Calculated properties

LaRhSi3 (#107), (110) surface plane
functional: r2SCAN meta-GGA
E_surf: 1.27 J/m²